Compound	System	Method	d_min(Er–Si), q = +1 [Å]	off-center displacement of Er (charge state +1) [Å]	d_min(Er–Si), q = 0 [Å]	off-center displacement of Er (charge state 0) [Å]	d_min(Er–Si), q = -1 [Å]	off-center displacement of Er (charge state -1) [Å]
c-Si	substitutional Er impurity	DD-RSH-CAM	2.69	1.04	2.70	1.02	2.73	1.02